DFT results

Calculations on a (110)-oriented CrIr5 surface (P4/mmm) (3.8 Å film) with HSE06 yield an average DOS within approximately ±0.2 eV of the Fermi level of 1.139 states/eV per atom.
With PBEsol, we obtain for scheelite-type BaWO4 (I41/a) a theoretical bandgap energy of 4.73 eV.
With HISS, we obtain for a sheet of HMnCl3 (P-1) (1 layer) (remark: not the ground state) a largest atomic spin magnetic moment of 4.621 Bohr magnetons.
Calculations on a (110)-oriented BaIn3Bi2 surface (C2/m) (10.6 Å film) with PBEsol yield a surface energy γ of 0.43 J/m².
With r2SCAN, we obtain for an iodine-for-selenium substitution in In2GaTe2Se (C2) (1 in 5) a lattice parameter along the a axis of 7.553 Å, a cell length b of 12.73 Å, a c-axis length of 4.261 Å, an average distance from the impurity site to the 6 nearest atoms of 3.247 Å and a relative change in volume per atom of 3.579 %.
Calculations on a neutral titanium vacancy (15-fold site) in Ti3SnC (Cmcm) (30-atom cell) with r²SCAN+rVV10 yield an average DOS within approximately ±0.4 eV of the Fermi level of 0.680 states/eV per atom.
Calculations on the (11-20) surface of AlGeP (P3m1) (7.8 Å film) with TM yield an ionization potential of 5.13 eV.
With r2SCAN, we obtain for a (100)-oriented BaCaPt surface (P4/nmm) (11.8 Å film) a mean nearest-neighbor separation of 3.002 Å, a vertical distance between the film's topmost and bottommost nuclei of 10.70 Å and a shortest interatomic contact of 2.799 Å.
Calculations on a gallium-for-aluminum substitution (next to 9 Al and 3 Mo) in MoAl5 (R-3c) (1 in 40) with PBEsol yield an average DOS within approximately ±0.4 eV of the Fermi level of 0.259 states/eV per atom.
Calculations on Li3Ca2Sc3 (Amm2) with LDA yield a B_0 of 30 GPa.
With r2SCAN, we obtain for the (110) surface of Nb6CP2 (C2/m) (6.3 Å film) a mean nearest-neighbor separation of 2.284 Å, a vertical distance between the film's topmost and bottommost nuclei of 5.363 Å and a shortest interatomic contact of 2.047 Å.
With PET-OMat-S (machine-learned potential), we obtain for an aluminum-for-mercury substitution (site 2 of 2) in CdHg4Te5 (Cm) (1 in 12) an energy of substitution of -0.56 eV.